First-principles data

Calculations on an O atom (bonded to 2 In and 2 Zn; 3.18 Å from the defect) at an O vacancy (charge 0; the missing O was bonded to 1 In, 1 Ga and 2 Zn; nearest metals Ga at 1.5 Å, Zn at 1.7 Å, In at 2.3 Å, Zn at 2.6 Å and Zn at 3.3 Å) in amorphous InGaZnO4 with LAK on r2SCAN geometries (remark: such values missed their lab check; a learned potential made the glass; the sign means little, as η is near 1) yield a ¹⁷O NMR quadrupolar coupling parameter C_Q of -1.94 MHz.